Simulation summary

Task: estimate the GGA-PBEsol result for BeZnS2 (space group P-4m2).
Answer: V/N 16.6 Å³ per atom

Task: estimate the r2SCAN+SOC result for orthorhombic TaW₂MoP₄ (space group No. 38).
Answer: V/N 14.7 Å³ per atom

Task: estimate the r²SCAN result for tetragonal Y₂TiNbGe₂ (space group No. 115).
Answer: V/N 21.1 Å³ per atom

Task: estimate the optB86b-vdW result for BaBi2Te4 (space group R-3m).
Answer: V/N 36.8 Å³ per atom

Task: estimate the r2SCAN+D3(BJ) result for Sb8Te11S (space group Pm).
Answer: V/N 33.1 Å³ per atom

Q: What does AM05 give for Ca4SbTe2Cl (space group I4/mmm)?
A: The V/N is 30.5 Å³ per atom.

Task: estimate the GGA-PBEsol result for Cu2InAlTe4 (space group I-4).
Answer: V/N 28.2 Å³ per atom

Task: estimate the WC result for MgZn2Se3 (space group I-4m2) (-3% biaxial strain in the (001) plane).
Answer: V/N 23.0 Å³ per atom

Q: What does PET-OMat-S+D3(BJ) (machine-learned potential) give for SnS2 (space group P42/nmc)?
A: The V/N is 25.2 Å³ per atom.

Task: estimate the GGA-PBEsol result for NaAlPH (space group P63mc) (at 10 GPa).
Answer: V/N 14.3 Å³ per atom

Q: What does r²SCAN give for tetragonal Fe₂AgAl₃ (space group No. 123)?
A: The V/N is 13.0 Å³ per atom.

Task: estimate the r2SCAN+rVV10 result for monoclinic CsKCd₂SPo₂ (space group No. 8) (biaxially strained by +1.2% in the (001) plane).
Answer: V/N 36.6 Å³ per atom